DFT results

| Formula | Space group | System | Method | Remark | Result |
|---|---|---|---|---|---|
| a Si dangling bond (backed by three C) with added SH near the interface of SiO2 on the polar faces of 4H-SiC | - | 0.8 Å into the 4H-SiC from interface 1, the Si face, (0001), of 4H-SiC against SiO2 | TASK | one site in one model; one charge is only metastable; a lower structure may be missing; the passivant also bonds to other atoms; the same calculation in HSE06 missed its lab check | transition level above valence band of 4H-SiC (+2/+1) -0.86 eV; transition level above valence band of 4H-SiC (+1/0) -0.36 eV |
| V2N (vanadium nitride) | P-31m, #162 | vacancy-mediated migration of aluminum, on V's site, paired with a vacancy of V | optB86b-vdW on r2SCAN geometries | not checked against measurements; activation energies built on it missed their lab check | migration barrier (within the (001) plane) 2.60 eV; upper bound on the migration barrier (in all three dimensions) 2.75 eV; top of the highest hop in which the guest moves (above the lowest guest-vacancy pair) 1.23 eV |
| 2H-WS2:Cl (P63/mmc, [Cl] = 7.7×10²⁰ cm⁻³, 2.08% of S sites) | - | bulk layered crystal, periodic array of neutral dopants, at the undoped r2SCAN+rVV10 lattice, no spin-orbit coupling | r2SCAN on r2SCAN+rVV10 geometries | the same calculation in HSE06 missed its lab check; the band is ill-defined at some k-points; the sampled k-points may miss some valleys | optical effective mass of the electrons 0.636 m_e; unscreened plasma energy 1.29 eV |
| isolated ZnO(10-10) slab of 6 cation planes built from the P6_3mc wurtzite phase | - | 2×1 cell, with 2 NH3 taken up on each face per 34 Å² cell | r2SCAN+rVV10 | not checked against measurements; sensitive to the arrangement of H; the k-mesh can miss a band edge | ionisation energy (mean of both faces) 4.58 eV; electron affinity (mean of both faces) 3.02 eV; calculated band gap (counting any surface states) 1.56 eV |